Computed values

With r2SCAN meta-GGA, we obtain for Cu10ZrSc (Pmmm, No. 47) a Sc 3d PDOS at EF (states/eV/Sc atom) of 1.29, a Zr 4d PDOS at EF (states/eV/Zr atom) of 2.37 and a Cu 3d PDOS at EF (states/eV/Cu atom) of 0.19.
Calculations on Au4Mg2LaCa (R-3m, No. 166) with r2SCAN meta-GGA yield a Ca 3d PDOS at EF (states/eV/Ca atom) of 0.45, a La 5d PDOS at EF (states/eV/La atom) of 1.15, a La 4f PDOS at EF (states/eV/La atom) of 0.12 and an Au 5d PDOS at EF (states/eV/Au atom) of 0.049.
Calculations on Ga2IrMg8 (C2/m, No. 12) with r2SCAN meta-GGA yield an Ir 5d PDOS at EF (states/eV/Ir atom) of 0.24, a Ga 4s PDOS at EF (states/eV/Ga atom) of 0.037 and a Ga 4p PDOS at EF (states/eV/Ga atom) of 0.71.
With r2SCAN meta-GGA, we obtain for SrAgGa (P-6m2) a Sr 4d PDOS at EF (states/eV/Sr atom) of 0.42, an Ag 4d PDOS at EF (states/eV/Ag atom) of 0.062, a Ga 4s PDOS at EF (states/eV/Ga atom) of 0.037 and a Ga 4p PDOS at EF (states/eV/Ga atom) of 1.07.
With r²SCAN+rVV10, we obtain for AlSbSe4 (C2/m, No. 12) an Al 3p PDOS at EF (states/eV/Al atom) of 0.020, a Sb 5s PDOS at EF (states/eV/Sb atom) of 0.068, a Sb 5p PDOS at EF (states/eV/Sb atom) of 0.015 and a Se 4p PDOS at EF (states/eV/Se atom) of 0.41.
With r2SCAN meta-GGA, we obtain for VMo3Cr4 (Pmmm) a V 3d PDOS at EF (states/eV/V atom) of 0.41, a Mo 4d PDOS at EF (states/eV/Mo atom) of 0.28 and a Cr 3d PDOS at EF (states/eV/Cr atom) of 0.33.
With r2SCAN meta-GGA, we obtain for Ba2ScCmO6 (Fm-3m, No. 225) a Ba 5d PDOS at EF (states/eV/Ba atom) of 0.002, a Sc 3d PDOS at EF (states/eV/Sc atom) of 0.081, a curium 6d projected DOS at the Fermi energy per eV per curium atom of 0.008, a curium 5f projected DOS at the Fermi energy per eV per curium atom of 0.97 and an O 2p PDOS at EF (states/eV/O atom) of 0.21.
With r2SCAN meta-GGA, we obtain for LaMgAg4 (F-43m) a La 5d PDOS at EF (states/eV/La atom) of 0.95, a La 4f PDOS at EF (states/eV/La atom) of 0.19 and an Ag 4d PDOS at EF (states/eV/Ag atom) of 0.048.
With r²SCAN+rVV10, we obtain for CoGd4I5 (P-1, No. 2) a Gd 5d PDOS at EF (states/eV/Gd atom) of 0.25, a Gd 4f PDOS at EF (states/eV/Gd atom) of 0.017, a Co 3d PDOS at EF (states/eV/Co atom) of 0.013 and an I 5p PDOS at EF (states/eV/I atom) of 0.020.
Calculations on IrAgIn4 (I4/mcm) with r2SCAN meta-GGA yield an Ir 5d PDOS at EF (states/eV/Ir atom) of 0.62, an Ag 4d PDOS at EF (states/eV/Ag atom) of 0.081, an In 5s PDOS at EF (states/eV/In atom) of 0.11 and an In 5p PDOS at EF (states/eV/In atom) of 0.40.
Calculations on TiRuPtGa (I-4m2) with r2SCAN meta-GGA yield a Ti 3d PDOS at EF (states/eV/Ti atom) of 0.37, a Ru 4d PDOS at EF (states/eV/Ru atom) of 0.29, a Pt 5d PDOS at EF (states/eV/Pt atom) of 0.13, a Ga 4s PDOS at EF (states/eV/Ga atom) of 0.017 and a Ga 4p PDOS at EF (states/eV/Ga atom) of 0.14.
Calculations on AlZnV2 (P4/mmm, No. 123) with r2SCAN meta-GGA yield a V 3d PDOS at EF (states/eV/V atom) of 0.48, a Zn 3d PDOS at EF (states/eV/Zn atom) of 0.008 and an Al 3p PDOS at EF (states/eV/Al atom) of 0.13.
Calculations on Ru2WTa3 (Imma, No. 74) with r2SCAN meta-GGA yield a Ta 5d PDOS at EF (states/eV/Ta atom) of 0.53, a W 5d PDOS at EF (states/eV/W atom) of 0.20 and a Ru 4d PDOS at EF (states/eV/Ru atom) of 0.62.
Calculations on Sr3Zn (Pnma) with r2SCAN meta-GGA yield a Sr 4d PDOS at EF (states/eV/Sr atom) of 0.76 and a Zn 3d PDOS at EF (states/eV/Zn atom) of 0.004.
Calculations on V6Ru5Rh (C2/m) with r2SCAN meta-GGA yield a V 3d PDOS at EF (states/eV/V atom) of 0.74, a Ru 4d PDOS at EF (states/eV/Ru atom) of 0.22 and a Rh 4d PDOS at EF (states/eV/Rh atom) of 0.53.
Calculations on In2Pd9V (P4/mmm, No. 123) with r2SCAN meta-GGA yield a V 3d PDOS at EF (states/eV/V atom) of 1.62, a Pd 4d PDOS at EF (states/eV/Pd atom) of 0.52, an In 5s PDOS at EF (states/eV/In atom) of 0.13 and an In 5p PDOS at EF (states/eV/In atom) of 0.13.
With r2SCAN meta-GGA, we obtain for Al2RhNi (P4/mmm, No. 123) a Ni 3d PDOS at EF (states/eV/Ni atom) of 0.56, a Rh 4d PDOS at EF (states/eV/Rh atom) of 0.39 and an Al 3p PDOS at EF (states/eV/Al atom) of 0.21.
With r2SCAN meta-GGA, we obtain for Ag5CuSc6 (Immm, No. 71) a Sc 3d PDOS at EF (states/eV/Sc atom) of 0.88, a Cu 3d PDOS at EF (states/eV/Cu atom) of 0.11 and an Ag 4d PDOS at EF (states/eV/Ag atom) of 0.064.
Calculations on Hf2ZrRh3 (P-3m1) with r2SCAN meta-GGA yield a Hf 5d PDOS at EF (states/eV/Hf atom) of 0.63, a Zr 4d PDOS at EF (states/eV/Zr atom) of 0.96 and a Rh 4d PDOS at EF (states/eV/Rh atom) of 0.51.
Calculations on AuAgTi (P4/nmm, No. 129) with r2SCAN meta-GGA yield a Ti 3d PDOS at EF (states/eV/Ti atom) of 0.74, an Ag 4d PDOS at EF (states/eV/Ag atom) of 0.040 and an Au 5d PDOS at EF (states/eV/Au atom) of 0.057.
Calculations on YNiCu2 (R3m) with r2SCAN meta-GGA yield an Y 4d PDOS at EF (states/eV/Y atom) of 0.67, a Ni 3d PDOS at EF (states/eV/Ni atom) of 0.51 and a Cu 3d PDOS at EF (states/eV/Cu atom) of 0.12.
With r2SCAN meta-GGA, we obtain for La3RuGe (Pm) a La 5d PDOS at EF (states/eV/La atom) of 0.68, a La 4f PDOS at EF (states/eV/La atom) of 0.076, a Ru 4d PDOS at EF (states/eV/Ru atom) of 0.25, a Ge 4s PDOS at EF (states/eV/Ge atom) of 0.012 and a Ge 4p PDOS at EF (states/eV/Ge atom) of 0.16.
With r²SCAN+rVV10, we obtain for Ba3Zn2Sb4 (C2/m) a Ba 5d PDOS at EF (states/eV/Ba atom) of 0.092, a Zn 3d PDOS at EF (states/eV/Zn atom) of 0.002, a Sb 5s PDOS at EF (states/eV/Sb atom) of 0.008 and a Sb 5p PDOS at EF (states/eV/Sb atom) of 0.13.
With r2SCAN meta-GGA, we obtain for GaCoMnTi (Pmmm, No. 47) a Ti 3d PDOS at EF (states/eV/Ti atom) of 0.30, a Mn 3d PDOS at EF (states/eV/Mn atom) of 0.42, a Co 3d PDOS at EF (states/eV/Co atom) of 0.17, a Ga 4s PDOS at EF (states/eV/Ga atom) of 0.005 and a Ga 4p PDOS at EF (states/eV/Ga atom) of 0.070.
Calculations on Ni5Al3 (Cmmm) with r2SCAN meta-GGA yield a Ni 3d PDOS at EF (states/eV/Ni atom) of 0.53 and an Al 3p PDOS at EF (states/eV/Al atom) of 0.26.
Calculations on Pd3Sr4Si (Pmm2, No. 25) with r2SCAN meta-GGA yield a Sr 4d PDOS at EF (states/eV/Sr atom) of 0.35, a Pd 4d PDOS at EF (states/eV/Pd atom) of 0.15 and a Si 3p PDOS at EF (states/eV/Si atom) of 0.92.
With r2SCAN meta-GGA, we obtain for RbCoMnSe3 (P21/m) a Co 3d PDOS at EF (states/eV/Co atom) of 0.21, a Mn 3d PDOS at EF (states/eV/Mn atom) of 0.19 and a Se 4p PDOS at EF (states/eV/Se atom) of 0.20.
With r2SCAN meta-GGA, we obtain for Ir4ScB4 (P4_2/nmc, No. 137) a Sc 3d PDOS at EF (states/eV/Sc atom) of 0.63, an Ir 5d PDOS at EF (states/eV/Ir atom) of 0.54 and a B 2p PDOS at EF (states/eV/B atom) of 0.17.
Calculations on In2RuLaBa (P4/mmm, No. 123) with r2SCAN meta-GGA yield a Ba 5d PDOS at EF (states/eV/Ba atom) of 1.07, a La 5d PDOS at EF (states/eV/La atom) of 0.26, a La 4f PDOS at EF (states/eV/La atom) of 0.14, a Ru 4d PDOS at EF (states/eV/Ru atom) of 0.92, an In 5s PDOS at EF (states/eV/In atom) of 0.025 and an In 5p PDOS at EF (states/eV/In atom) of 0.52.
Calculations on CrRhP (Pnma) with r2SCAN meta-GGA yield a Cr 3d PDOS at EF (states/eV/Cr atom) of 0.17, a Rh 4d PDOS at EF (states/eV/Rh atom) of 0.14 and a P 3p PDOS at EF (states/eV/P atom) of 0.064.
Calculations on Nb4GaSnC2 (P-6m2) with r2SCAN meta-GGA yield a Nb 4d PDOS at EF (states/eV/Nb atom) of 0.69, a Ga 4s PDOS at EF (states/eV/Ga atom) of 0.026, a Ga 4p PDOS at EF (states/eV/Ga atom) of 0.16, a Sn 5s PDOS at EF (states/eV/Sn atom) of 0.096, a Sn 5p PDOS at EF (states/eV/Sn atom) of 0.22 and a C 2p PDOS at EF (states/eV/C atom) of 0.095.
With r2SCAN meta-GGA, we obtain for Cr2Rh3Ir3 (P-6m2) a Cr 3d PDOS at EF (states/eV/Cr atom) of 0.99, a Rh 4d PDOS at EF (states/eV/Rh atom) of 0.86 and an Ir 5d PDOS at EF (states/eV/Ir atom) of 0.70.